{"formula": "c-diindium trioxide", "case": "vacancy–molybdenum defect pair (V_In–Mo_In), charge +1, spin 1/2, on the In site with 6 O at a mean 2.18 Å and the In site with 6 O at a mean 2.19 Å, about C1 symmetry, nucleus: In with 6 O at 2.15 to 2.20 Å, 4.51 Å from the atom with the most spin", "xc": "r²SCAN on HSE06 geometries", "remark": "this charge is never the stable one", "¹¹⁵In nuclear quadrupole coupling constant [MHz]": 136, "spin density integrated over the atom's Voronoi cell [electrons]": 0.000}